Calculated properties

Compound  Space group  System  Functional  Remark  Result
tetragonal Fe2Pt2PdNi3 intermetallic  P4mm, No. 99  neutral Ni vacancy (VNi) (next to 4 Fe, 4 Ni and 4 Pt), 32-atom supercell, referenced to the pure elements  rev-vdW-DF2  doubtful: it includes the strain energy of another functional's geometry  formation energy 1.55 eV
rhombohedral Ba2PdCuAl6 intermetallic  R-3m, No. 166  -  r²SCAN  -  DOS near EF (about ±0.4 eV) 0.273 states/eV per atom
monoclinic Zr2NiCu intermetallic  P2_1/m, No. 11  (010) facet, 8.3 Å thin film  r²SCAN  -  DOS near EF (about ±0.2 eV) 0.875 states/eV per atom
cubic CoSeS  P2_13, No. 198  (001) facet, 5.6 Å thin film  HSE  -  magnetic moment 0.33 μB/atom
tetragonal Ru4Ir5 intermetallic  I4/mmm, No. 139  -  PET-OMAD-S (machine-learned potential)  -  ΔHf -0.01 eV atom⁻¹
cubic V3Cr5 intermetallic  Im-3m, No. 229  neutral vanadium-on-Cr antisite (next to 2 Cr and 6 V), chromium-rich, 32 atoms/cell  r2SCAN+rVV10  -  formation energy -0.27 eV
trigonal TaNb2SiC4  P3m1, No. 156  N at the C position (NC) (next to 3 Nb and 1 Si), site fraction 1/16  PET-OMAD-S (machine-learned potential)  -  energy of substitution -2.15 eV
monoclinic Ag7Al3 intermetallic  Pm, No. 6  Cd at the Ag position (CdAg) (site 3 of 7), site fraction 1/28  LDA  -  DOS near EF (about ±0.4 eV) 0.250 states/eV per atom
tetragonal RuNi2Ga3 intermetallic  P4/mmm, No. 123  -  GGA-PBEsol  -  incompressibility 190 GPa
Y2Sc2CSb2  I4/mmm  Bi substituting for Sb, 1 in 10  PET-OMat-S (machine-learned potential)  -  energy of substitution 0.65 eV
Ta5W4Al  P4/mmm  (110) surface, 9.2 Å film  r2SCAN+SOC  doubtful  DOS near EF (about ±0.2 eV) 0.690 states/eV per atom
tetragonal Ba2Sr2CuAgSb2  P-4m2, No. 115  -  r²SCAN  -  median optical transition energy 0.980 eV; energy relative to the composition-weighted average of BaSrAgSb and BaSrCuSb in their F-43m forms 0.565 meV per atom
Sc4Ru3Si  P4/mmm  (110) surface, 9.1 Å film  HSE  doubtful: it includes the strain energy of another functional's geometry  specific surface energy 1.96 J/m²
AlBiSe (aluminum bismuth selenide)  -  Pb at the Bi position (PbBi) in a sheet, site fraction 1/12  BEEF-vdW  -  calculated widest gap in the density of states around EF 0.580 eV; calculated HOMO-LUMO gap 0.000 eV
hexagonal Zr12C6As2PSe3  P-62m, No. 189  -  LDA  doubtful: it includes the strain energy of another functional's geometry  energy relative to the composition-weighted average of Zr4C2PSe and Zr4C2AsSe in their P-6m2 forms 3.349 meV per atom
tetragonal PdCu4Zn5 intermetallic  P4/mmm, No. 123  -  GGA-PBEsol  without LO-TO splitting  highest Γ-point phonon frequency 209 cm-1
tetragonal VZn2Ga intermetallic  P4/mmm, No. 123  neutral Ga vacancy (Vac_Ga), 32 atoms/cell  r2SCAN+SOC  -  DOS near EF (about ±0.4 eV) 0.406 states/eV per atom
hexagonal Hf3Ir3GaGe2 (hafnium iridium gallium germanide)  P-62m, No. 189  (10-10) facet, 22.5 Å thin film  r²SCAN  -  DOS near EF (about ±0.2 eV) 0.409 states/eV per atom
Au4CuGa2  Pbam  -  r²SCAN  -  lattice constant a 6.099 Å; cell length b 12.06 Å; unit-cell edge length c 3.167 Å
cubic TiCu3S4 (titanium copper sulfide)  P-43m, No. 215  Cl at the S position (ClS), site fraction 1/16  SOGGA  -  DOS near EF (about ±0.4 eV) 0.615 states/eV per atom
tetragonal AuCu3 intermetallic  I4/mmm, No. 139  Li at the Cu position (LiCu) (site 1 of 2), site fraction 1/24  GGA-PBEsol  -  DOS near EF (about ±0.4 eV) 0.297 states/eV per atom
orthorhombic In3GaP3As  Amm2, No. 38  neutral Ga-on-As antisite (GaAs), 32 atoms/cell  HSE  doubtful: the moment doesn't fit the electron count, so bands are partly filled on this k-mesh  calculated widest gap in the density of states around EF 0.364 eV; calculated HOMO-LUMO gap 0.000 eV; total spin moment per cell 0.999 μ_B; maximum site-projected spin moment 0.154 μ_B
monoclinic CdHg6Te7 (cadmium mercury telluride)  Cm, No. 8  Bi at the Te position (BiTe) (site 2 of 7), site fraction 1/21  r²SCAN  -  energy of substitution 1.41 eV
monoclinic Mg3Cd2Zn3O8 (magnesium cadmium zinc oxide)  Pm, No. 6  In at the Zn position (InZn) (site 3 of 3), site fraction 1/6  HSE  doubtful: it includes the strain energy of another functional's geometry  energy of substitution 0.67 eV
tetragonal Mn14FeCo intermetallic  P4/mmm, No. 123  -  r²SCAN  doubtful: two programs disagree under PBEsol  DOS near EF (about ±0.4 eV) 0.856 states/eV per atom
trigonal Hf10Ga6N (hafnium gallium nitride)  P-31m, No. 162  -  r²SCAN  -  DOS near EF (about ±0.4 eV) 0.610 states/eV per atom
TaCrN  P31m  (10-10) surface, 8.7 Å film  r2SCAN+rVV10  doubtful: the run may have ended in a false, metastable or unconverged electronic or spin state  DOS near EF (about ±0.2 eV) 0.550 states/eV per atom; near-EF spin polarization 50.50 %
tetragonal VMn2Al5 intermetallic  I4/mmm, No. 139  Cd at the Mn position (Cd_Mn), site fraction 1/8  PBEsol+DMFT  -  largest long-lived d-shell local moment in the paramagnetic state 2.320 μ_B; instantaneous d-shell moment (maximum over sites) 2.784 μ_B
tetragonal Hf2Zn2Ga intermetallic  P4/mbm, No. 127  Sn at the Ga position (SnGa), site fraction 1/6  BEEF-vdW  -  DOS near EF (about ±0.4 eV) 0.506 states/eV per atom
monoclinic Ir2Cu3Al5 intermetallic  C2/m, No. 12  -  GGA-PBEsol  -  ΔHf -0.47 eV atom⁻¹
rhombohedral Cd2Zn3Se5 (cadmium zinc selenide)  R3m, No. 160  (11-20) facet, 6.1 Å thin film  GGA-PBEsol  -  calculated lowest direct band-gap energy E_dir 1.709 eV
monoclinic K4ZnCdPbSn  Cm, No. 8  -  r²SCAN  -  V/N 36.7 A^3/atom